Calculated properties

- amorphous In-Ga mixed oxide with a molar In-to-Ga ratio of 1:5, In atom (bonded to 5 O; 3.67 Å from the defect) at an O vacancy (charge 0; the missing O was bonded to 1 In and 2 Ga; nearest metals Ga at 1.4 Å, In at 1.7 Å, Ga at 2.6 Å, Ga at 3.5 Å and Ga at 3.5 Å): LAK on r2SCAN geometries (remark: such values missed their lab check, which had only other elements; a learned potential made the glass; includes a lasting rearrangement of the glass) quadrupole coupling C_Q of ¹¹⁵In 160 MHz
- isolated slab with 8 metal-atom layers built from bulk P42/nmc HfO₂ in the (110) orientation, indexed on a 3.6 × 3.6 × 5.2 Å cell, bare: r2SCAN+rVV10 (remark: not checked against measurements; it may have no barrier to the lower form; only metastable) surface stress along the cell's 5.04 Å edge (positive if tensile) 3.33 N/m, surface stress perpendicular to the cell's 5.04 Å edge (positive if tensile) 6.49 N/m, magnitude of the shear surface stress along the cell's 5.04 Å edge 0.04 N/m
- defect complex of C_O and H near the interface of amorphous HfO₂ on amorphous In₂O₃, 6.4 Å into the amorphous In2O3 from interface 1: TASK (remark: one site in one model; one charge is only metastable; includes a wider rearrangement of the stack; an unsure charge correction; the same calculation in HSE06 missed its lab check) transition level above valence band of amorphous In2O3 (+7/+5) 2.91 eV, transition level above valence band of amorphous In2O3 (+5/+4) 5.11 eV
- 2H-MoTe₂, Mn interstitial, in the growth that favours it most, with chemical potentials relative to the elements of -0.9 eV for Mn: r2SCAN+rVV10 with HSE06 band edges (remark: a lower state may be missing; the defect may not keep this charge in a larger cell; not checked against measurements) formation energy with Fermi level at valence band top (charge +3) 2.33 eV